Simulation summary

With r²SCAN+rVV10, we obtain for a freestanding HfO2 membrane with (100) faces and 8 cation layers, derived from the tetragonal P42/nmc polymorph (reference cell for hkl: 3.6 × 3.6 × 5.2 Å, adsorbate loading per face: 1 HF per 37 Å²) (remark: not checked against measurements; it may have no barrier to the lower form; only metastable) a ⟨d_bond⟩ in cation layer 1 from the surface (both faces averaged) of 2.073 angstrom, a ⟨d_bond⟩ in cation layer 2 from the surface (both faces averaged) of 2.152 angstrom, a ⟨d_bond⟩ in cation layer 3 from the surface (both faces averaged) of 2.132 angstrom and a ⟨d_bond⟩ in cation layer 4 from the surface (both faces averaged) of 2.139 angstrom.
Calculations on a freestanding Hf0.5Zr0.5O2 membrane with (100) faces and 8 cation layers, derived from the tetragonal P42/nmc polymorph (indexing cell 3.6 × 3.6 × 5.2 Å, alternate-plane Hf/Zr order, substitution per face: 3 × (2 F for one O) per 37 Å²) with r²SCAN+rVV10 (remark: not checked against measurements; it may have no barrier to the lower form; only metastable) yield an average nearest-neighbour bond length in cation plane 1 starting from the higher-vacuum-level face of 2.054 angstrom, an average nearest-neighbour bond length in cation plane 2 starting from the higher-vacuum-level face of 2.151 angstrom, an average nearest-neighbour bond length in cation plane 3 starting from the higher-vacuum-level face of 2.144 angstrom, an average nearest-neighbour bond length in cation plane 4 starting from the higher-vacuum-level face of 2.149 angstrom, an average nearest-neighbour bond length in cation plane 5 starting from the higher-vacuum-level face of 2.150 angstrom and an average nearest-neighbour bond length in cation plane 6 starting from the higher-vacuum-level face of 2.132 angstrom.
With r²SCAN+rVV10, we obtain for a free-standing (112) film of 8 cation layers cut from tetragonal (P42/nmc) ZrO2 (indexed on a 3.6 × 3.6 × 5.2 Å cell, with 1 × (O added as a peroxide) on each face per 37 Å² cell) (remark: not checked against measurements) a ⟨d_bond⟩ in cation layer 1 from the surface (both faces averaged) of 2.116 angstrom, a ⟨d_bond⟩ in cation layer 2 from the surface (both faces averaged) of 2.154 angstrom, a ⟨d_bond⟩ in cation layer 3 from the surface (both faces averaged) of 2.185 angstrom and a ⟨d_bond⟩ in cation layer 4 from the surface (both faces averaged) of 2.143 angstrom.
Calculations on an unsupported ultrathin film of alpha-phase Ga2O3 (corundum, R-3c) consisting of 6 cation layers parallel to (0001) (reference cell for hkl: 5.0 × 5.0 × 13.4 Å, adsorbate loading per face: 1 H2O per 22 Å²) with r²SCAN+rVV10 (remark: not checked against measurements) yield a ⟨d_bond⟩ in cation layer 1 from the surface (both faces averaged) of 1.910 angstrom, a ⟨d_bond⟩ in cation layer 2 from the surface (both faces averaged) of 1.982 angstrom and a ⟨d_bond⟩ in cation layer 3 from the surface (both faces averaged) of 1.983 angstrom.